crystal, space group, system, method, remark, result
(110)-oriented Y4AgIn surface, "P4/mmm, No. 123", thickness t = 7.5 Å, HSE06, -, computed E_g 0.00 eV
LaCrAs2, "R-3m, No. 166", -, r2SCAN, -, electronic density of states near the Fermi level (within about 0.2 eV) 0.095 states/eV per atom; spin polarization P close to the Fermi level -15.83 %; maximum spin magnetic moment on a single atom 3.232 μ_B
MgV2Cl6, "C2/m, No. 12", -, r2SCAN, not the ground state, magnetic moment per atom 0.67 μB per atom
Po2S3O, "Pn-3m, No. 224", -, LDA, -, electronic density of states near the Fermi level (within about 0.4 eV) 0.332 states/eV per atom; highest Γ-point phonon frequency of the simulation cell 301.1 cm⁻¹
LaCuHf2N4, "Cmcm, No. 63", "Ba_La center, substituted fraction x = 1/6", PET-MAD-S 1.6 (machine-learned potential), -, substitutional energy 2.04 eV
L1₁-ordered PtCu, -, "In_Pt center, substituted fraction x = 1/16", r2SCAN, -, unit cell dimension a 2.735 Å; cell length c 12.74 Å; average distance from the dopant site to its 12 nearest neighbors 2.724 Å; relative change in volume per atom 1.120 %
Mo6CoIr, Pm-3, -, r2SCAN, -, magnetic moment per atom 0.35 μB per atom
HgPbGe4Se4Te2, "Cm, No. 8", -, MACE-MPA-0 (machine-learned potential), -, E_form -0.21 eV per atom
(10-10)-oriented Rb2LiTiCl6 surface, "P-3m1, No. 164", thickness t = 6.0 Å, HSE06, "doubtful: the cells may differ in a second way, such as a distortion that only some of them made, so their differences needn't come from the stated change", minimum distance between any two atoms 2.393 Å
La3Pt2NiIn3, P31m, "neutral Ni-on-Pt antisite, 27-atom cell", rev-vdW-DF2, -, electronic density of states near the Fermi level (within about 0.4 eV) 0.696 states/eV per atom
HfMn4P2, "P4_2/mnm, No. 136", -, PBEsol, -, electronic density of states near the Fermi level (within about 0.4 eV) 0.917 states/eV per atom; G_VRH 118.6 GPa; VRH-averaged elastic modulus E 309.4 GPa; C11 365.8 GPa; C12 218.4 GPa; C13 187.1 GPa
InGa6P7, "P1, No. 1", -, r2SCAN+SOC, -, computed maximum bandgap in the neighbourhood of the Fermi energy 1.861 eV; computed E_gap (HOMO-LUMO) 1.861 eV
VCo4Ga3, "I4/mmm, No. 139", -, MACE-MPA-0 (machine-learned potential), -, bulk modulus B_0 186 GPa
Ga2S2Te, I41md, "Ag substituting for Ga, 1 in 12", r2SCAN, -, unit cell dimension a 7.230 Å; cell length c 10.34 Å; average distance from the dopant site to its 4 nearest neighbors 2.610 Å; relative change in volume per atom 3.529 %
Ag7Te3Se, Cm, -, PBEsol, -, unit cell dimension a 9.357 Å; b-axis lattice constant 9.084 Å; cell length c 7.582 Å
TiRhPtAu, "I-4m2, No. 119", "Ga_Au center, substituted fraction x = 1/8", r2SCAN+SOC, -, electronic density of states near the Fermi level (within about 0.4 eV) 0.502 states/eV per atom